Simulation summary

a-InGaZnO4 (low density, 5.53 g/cc), Zn atom (bonded to 5 O; 3.97 Å from the defect) at interstitial H (charge -1; as H on metal; nearest metals In at 1.9 Å, In at 2.3 Å, Ga at 3.2 Å, In at 3.2 Å and In at 3.3 Å)
functional: DFT (r2SCAN)
remark: such values missed their lab check; a learned potential made the glass; usually not the lowest form at this charge
⁶⁷Zn quadrupolar coupling constant C_Q: 17.1 MHz
asymmetry parameter η of the electric field gradient tensor: 0.48